crystal  symmetry  measured  method  remark  magnetic moment per atom [μB/atom]
ZrRuP2  Cmcm  -  r²SCAN+rVV10  -  0.00
TiInC  Cmcm  -  DFT (r2SCAN)  -  0.00
TiIn2CaO6  No. 4  -  DFT (r2SCAN)  -  0.00
SrAg5Bi3  Pnma  -  DFT (r2SCAN)  -  0.00
PtCu2P2  P21/c  -  r²SCAN+rVV10  -  0.00
NiCrV2  No. 40  -  DFT (r2SCAN)  -  0.18
GeS4  P21/c  -  r²SCAN+rVV10  -  0.00
FeCrGe  No. 62  -  DFT (r2SCAN)  -  0.00
VFe2O4F  No. 141  -  r²SCAN+U  -  0.00
Pd2CoZr  No. 8  -  DFT (r2SCAN)  the magnetic order is undecided  0.00
VCa2O4  No. 64  -  r²SCAN+U  the magnetic order is undecided  0.00
NiFeNbAs  No. 160  -  r²SCAN+rVV10  -  0.00
Mn4Ca3SrO12  No. 26  -  DFT (r2SCAN)  -  0.00
SrK3F5  No. 8  -  DFT (r2SCAN)  -  0.00
Sn2BaAsN  No. 12  -  DFT (r2SCAN)  -  0.00
Sn5In2V3  No. 38  -  DFT (r2SCAN)  -  0.01
HoIr2  Fd-3m  saturation moment per atom = 2.5 μB (MgCu2 type, 0 K)  DFT (r2SCAN)  4f moments left out  0.00
Sc8N5  No. 166  -  DFT (r2SCAN)  -  0.00
Mo2BiO7  No. 63  -  r²SCAN+rVV10  -  0.00
Ca2CuO3  Immm  -  DFT (r2SCAN)  -  0.00
VRhS4  No. 29  -  r²SCAN+rVV10  -  0.00
SnFe2Ge  No. 18  -  DFT (r2SCAN)  the magnetic order is undecided  1.29
Al6FeCrHf4  No. 164  -  DFT (r2SCAN)  -  0.07
Fe3ErN4  No. 38  -  DFT (r2SCAN)  4f moments left out  0.00